Within RPBE, Zr diffusion along the Cu(111)/Ta-terminated WC-type TaN(0001) coincidence interface (periodic interface cell with 4:3 surface cells, 30° between the lattices, TaN strain -0.6% × -0.6%) (remark: the same calculation in r2SCAN missed its lab check; an idealized interface) is found to have a migration barrier of the pair of substitutional Zr and a vacancy on Cu sites (along [-101]) of 0.65 eV and a migration barrier of the pair of substitutional Zr and a vacancy on Cu sites (along [1-21]) of 0.65 eV. Zr diffusion along the coincidence interface of Cu(111) with C-terminated 3C-SiC(-1-1-1) (periodic interface cell with 13:9 surface cells, 13.9° between the lattices, SiC strain -1.4% × -1.4%) was studied in RPBE (remark: the same calculation in r2SCAN missed its lab check; an idealized interface), where its migration barrier of the pair of substitutional Zr and a vacancy on Cu sites (along [-101]) equals 1.43 eV and its migration barrier of the pair of substitutional Zr and a vacancy on Cu sites (along [1-21]) equals 1.43 eV.